With DFT-r2SCAN, we obtain for HfCoH<sub>6</sub> (hafnium cobalt hydride) [#15] a theoretical density of 7.79 g cm⁻³, an energy above the convex hull of competing phases of 104 meV/atom, an E<sub>coh</sub> per atom of 3.28 eV/atom and a N(E<sub>F</sub>) of 0.12 per eV per atom.
Calculations on Tl<sub>2</sub>AgI<sub>3</sub> (thallium silver iodide) [#148] with DFT-PBE yield a theoretical density of 6.63 g cm⁻³, an energy above the convex hull of competing phases of 26 meV/atom and an E<sub>coh</sub> per atom of 2.27 eV/atom.
Calculations on Mg<sub>2</sub>Cd<sub>2</sub>SeS<sub>3</sub> [#166] with r2SCAN+rVV10 yield a theoretical density of 4.79 g cm⁻³, an energy above the convex hull of competing phases of 53 meV/atom and an E<sub>coh</sub> per atom of 3.45 eV/atom.
Calculations on InRh(BO<sub>3</sub>)<sub>2</sub> [#148] with r2SCAN+rVV10 yield a theoretical density of 5.75 g cm⁻³, an energy above the convex hull of competing phases of 15 meV/atom and an E<sub>coh</sub> per atom of 5.87 eV/atom.
Calculations on RbGd<sub>2</sub>SbS<sub>2</sub> [#194] with DFT-PBE yield a theoretical density of 5.46 g cm⁻³, an energy above the convex hull of competing phases of 29 meV/atom and an E<sub>coh</sub> per atom of 4.43 eV/atom.
With r2SCAN+U, we obtain for MnFeAsO<sub>6</sub> [#102] a theoretical density of 5.42 g cm⁻³ and an energy above the convex hull of competing phases of 20 meV/atom.
With DFT-PBE, we obtain for the Mn-Fe-Sn compound Mn<sub>2</sub>FeSn<sub>3</sub> [#65] a theoretical density of 7.83 g cm⁻³, an energy above the convex hull of competing phases of -6 meV/atom, an E<sub>coh</sub> per atom of 3.71 eV/atom and a N(E<sub>F</sub>) of 0.51 per eV per atom.
Calculations on CdNiO<sub>3</sub> (cadmium nickel oxide) [#194] with r2SCAN+U yield a theoretical density of 6.78 g cm⁻³ and an energy above the convex hull of competing phases of 258 meV/atom.
Calculations on Th2NiC2 [I4/mmm] with DFT-r2SCAN yield a theoretical density of 10.40 g cm⁻³, an energy above the convex hull of competing phases of -60 meV/atom, an E<sub>coh</sub> per atom of 6.82 eV/atom and a N(E<sub>F</sub>) of 0.26 per eV per atom.
Calculations on La<sub>4</sub>NiMn<sub>3</sub>O<sub>12</sub> (lanthanum nickel manganese oxide) [#12] with r2SCAN+rVV10 yield a theoretical density of 6.93 g cm⁻³, an energy above the convex hull of competing phases of 2 meV/atom and an E<sub>coh</sub> per atom of 6.31 eV/atom.
With DFT-r2SCAN, we obtain for Rb<sub>2</sub>PdC<sub>2</sub> (rubidium palladium carbide) [#164] a theoretical density of 3.78 g cm⁻³, an energy above the convex hull of competing phases of -14 meV/atom and an E<sub>coh</sub> per atom of 4.21 eV/atom.
Calculations on Cs3NbO2(O2)2 [P1] with DFT-r2SCAN yield a theoretical density of 4.44 g cm⁻³ and an E<sub>coh</sub> per atom of 4.41 eV/atom.
With DFT-r2SCAN, we obtain for Li2AgLuCl6 [P-31c] a theoretical density of 3.76 g cm⁻³, an energy above the convex hull of competing phases of 17 meV/atom and an E<sub>coh</sub> per atom of 3.78 eV/atom.
With DFT-r2SCAN, we obtain for Ta<sub>4</sub>PdSi (tantalum palladium silicide) [#124] a theoretical density of 14.28 g cm⁻³, an energy above the convex hull of competing phases of 111 meV/atom, an E<sub>coh</sub> per atom of 7.10 eV/atom and a N(E<sub>F</sub>) of 0.96 per eV per atom.
With r2SCAN+U, we obtain for RbMnI3 [P63/mmc] a theoretical density of 4.28 g cm⁻³ and an energy above the convex hull of competing phases of 20 meV/atom.
With DFT-r2SCAN, we obtain for NiAs-type CoSb [P63/mmc] a theoretical density of 9.08 g cm⁻³. Experimentally, CoSb (P63/mmc) has a density of 8.8 g/cm³ (hexagonal, 298 K).
Calculations on Cs<sub>2</sub>NaLuCl<sub>6</sub> (cesium sodium lutetium chloride) [#166] with r2SCAN+rVV10 yield a theoretical density of 3.76 g cm⁻³, an energy above the convex hull of competing phases of 17 meV/atom and an E<sub>coh</sub> per atom of 4.02 eV/atom.
With DFT-r2SCAN, we obtain for MnGeF<sub>6</sub> [#148] a theoretical density of 3.94 g cm⁻³, an energy above the convex hull of competing phases of -121 meV/atom and an E<sub>coh</sub> per atom of 4.33 eV/atom.
With r2SCAN+rVV10, we obtain for BaTa2WSe6 [P6322] a theoretical density of 7.64 g cm⁻³, an energy above the convex hull of competing phases of 9 meV/atom and an E<sub>coh</sub> per atom of 5.49 eV/atom.
With r2SCAN+U, we obtain for MnTcO4 [I41md] a theoretical density of 5.68 g cm⁻³, an energy above the convex hull of competing phases of 22 meV/atom and a N(E<sub>F</sub>) of 0.19 per eV per atom.
With DFT-PBE, we obtain for Rb<sub>2</sub>CoS<sub>2</sub> (rubidium cobalt sulfide) [#72] a theoretical density of 3.41 g cm⁻³, an energy above the convex hull of competing phases of 43 meV/atom and an E<sub>coh</sub> per atom of 3.32 eV/atom.
With DFT-r2SCAN, we obtain for the Zr-Nb-Fe compound Zr<sub>14</sub>Nb<sub>2</sub>Fe<sub>3</sub> [#191] a theoretical density of 6.90 g cm⁻³, an energy above the convex hull of competing phases of 25 meV/atom, an E<sub>coh</sub> per atom of 5.63 eV/atom and a N(E<sub>F</sub>) of 0.95 per eV per atom.
Calculations on the Ti-Cu-Zn compound TiCuZn<sub>2</sub> [#225] with DFT-r2SCAN yield a theoretical density of 7.37 g cm⁻³, an energy above the convex hull of competing phases of 87 meV/atom, an E<sub>coh</sub> per atom of 3.02 eV/atom and a N(E<sub>F</sub>) of 0.51 per eV per atom.
With DFT-r2SCAN, we obtain for LaGaAlH (lanthanum gallium aluminum hydride) [#109] a theoretical density of 5.48 g cm⁻³, an energy above the convex hull of competing phases of -26 meV/atom, an E<sub>coh</sub> per atom of 3.84 eV/atom and a N(E<sub>F</sub>) of 0.01 per eV per atom.
With DFT-r2SCAN, we obtain for Fe<sub>2</sub>RhSi (iron rhodium silicide) [#129] a theoretical density of 8.45 g cm⁻³, an E<sub>coh</sub> per atom of 5.33 eV/atom and a N(E<sub>F</sub>) of 0.266 per eV per atom.
With DFT-PBE, we obtain for the Hf-Ti-Cu compound HfTiCu [#63] a theoretical density of 9.38 g cm⁻³, an energy above the convex hull of competing phases of 70 meV/atom, an E<sub>coh</sub> per atom of 5.15 eV/atom and a N(E<sub>F</sub>) of 1.31 per eV per atom.
With DFT-PBE, we obtain for ErBi2O4Br [P4/mmm] a theoretical density of 8.53 g cm⁻³ and an energy above the convex hull of competing phases of -45 meV/atom.
Calculations on BiRhSe (bismuth rhodium selenide) [#198] with r2SCAN+rVV10 yield a theoretical density of 10.32 g cm⁻³, an energy above the convex hull of competing phases of -110 meV/atom and an E<sub>coh</sub> per atom of 4.19 eV/atom. In the lab, it shows a density of 10.47 g/cm³ (pyrite type, 298 K, ordered, X-ray density).
Calculations on HgSe (mercury selenide) [#181] with DFT-PBE yield a theoretical density of 8.51 g cm⁻³, an energy above the convex hull of competing phases of 96 meV/atom, an E<sub>coh</sub> per atom of 1.52 eV/atom and a N(E<sub>F</sub>) of 0.03 per eV per atom. When HgSe (F-43m) is measured, the density is 8.25 g/cm³ (300 K) and the cohesive energy is 344 kJ/mol, or 1.78 eV per atom (heats of formation).
With DFT-r2SCAN, we obtain for SrCaPb<sub>2</sub>O<sub>6</sub> (strontium calcium lead oxide) [#31] a theoretical density of 7.44 g cm⁻³, an energy above the convex hull of competing phases of 14 meV/atom and an E<sub>coh</sub> per atom of 4.59 eV/atom.
Calculations on Na<sub>2</sub>Ni<sub>2</sub>O<sub>4</sub>I [#12] with DFT-r2SCAN yield a theoretical density of 4.42 g cm⁻³, an energy above the convex hull of competing phases of 44 meV/atom and an E<sub>coh</sub> per atom of 3.94 eV/atom.
Calculations on Mn2Cl5 [C2/m] with r2SCAN+rVV10 yield a theoretical density of 3.00 g cm⁻³, an energy above the convex hull of competing phases of 21 meV/atom and an E<sub>coh</sub> per atom of 3.43 eV/atom.